rigid-ion Morse (force field) gives MgZr2O5 (magnesium zirconium oxide) (Cmcm, No. 63) a shear modulus (Hill average) of 68.69 GPa, a Young's modulus (Hill average) of 180.5 GPa, a highest zone-centre vibration of the computed cell of 898.6 cm⁻¹, a Poisson's ratio (Hill average) of 0.314, a longitudinal speed of sound in a polycrystal of 7.666 km/s and a transverse speed of sound in a polycrystal of 3.993 km/s.

MACE-MPA-0 (machine-learned potential) predicts that TiRu2RhAl2 intermetallic (Cmmm, No. 65) has a shear modulus (Hill average) of 120.4 GPa, a Young's modulus (Hill average) of 306.0 GPa, a Poisson's ratio (Hill average) of 0.271, a longitudinal speed of sound in a polycrystal of 6.877 km/s, a transverse speed of sound in a polycrystal of 3.855 km/s and an elastic Debye temperature of 531.3 K.